Simulation summary

r2SCAN+D3(BJ) gives Ti3Te4S2 (#1) (remark: doubtful: the cell and its end members may not have kept one structure) an energy of mixing from TiTe2 and TiS2 in the R3m structure of 1.800 meV/atom.